DFT results

Task: estimate the ωB97X-V result for the transition state of the gas-phase reaction WCl5 + Si(NH2)4 → W(NHSi(NH2)3)Cl4 + HCl (doublet path, step 2 of 2; second reactant: a molecular model of an amino group; surface modeled: silicon nitride) (remark: another of the model's groups binds in the highest saddle, which may lie too low).
Answer: spin density summed over the first reactant's atoms 0.96

Q: What does ωB97X-D3(BJ) give for the pre-reaction complex for the gas-phase abstraction reaction SiH3N(CH3)2 + Cl → SiH3N(CH2)(CH3) + HCl (spin-1/2 state)?
A: The spin density summed over the first reactant's atoms is 0.48.

Task: estimate the ωB97X-D3(BJ) result for the transition state of the gas-phase reaction HfCpCl3 + Si(NH2)3 → HfCpCl2 + SiCl(NH2)3 (doublet path; second reactant: a molecular model of a K centre, which is a threefold Si with an unpaired electron; surface modeled: silicon nitride) (remark: another of the model's groups binds in the highest saddle, which may lie too low).
Answer: spin density summed over the first reactant's atoms 0.76

Task: estimate the ωB97X-D3(BJ) result for an intermediate formed when MoCl4 undergoes gas-phase ligand exchange with BH3 to yield MoHCl3 and BH2Cl (triplet, both the breaking and the forming bonds present).
Answer: spin density summed over the first reactant's atoms 1.96

Task: estimate the ωB97X-D3(BJ) result for the transition state for gas-phase abstraction from MoO2I2 by atomic hydrogen to give MoO2I and HI (on the doublet surface).
Answer: spin density summed over the first reactant's atoms 0.96

Task: estimate the ωB97X-D3(BJ) result for an intermediate of the gas-phase ligand exchange CoCl2 + Al(CH3)3 → Co(CH3)Cl + Al(CH3)2Cl (quartet, with both the old and the new bonds).
Answer: spin density summed over the first reactant's atoms 2.82

Q: What does ωB97X-D3(BJ) give for the transition state of the gas-phase oxygen transfer Ni(CO)3 + N2O → NiO(CO)3 + N2 (triplet PES)?
A: The spin density summed over the first reactant's atoms is 1.16.

Q: What does ωB97X-D3(BJ) give for the reactant complex of the gas-phase abstraction Nb((CH3)3CN)(N(CH3)2)3 + H → Nb((CH3)3CN)(CH3NCH2)(N(CH3)2)2 + H2 (doublet)?
A: The spin density summed over the first reactant's atoms is 0.85.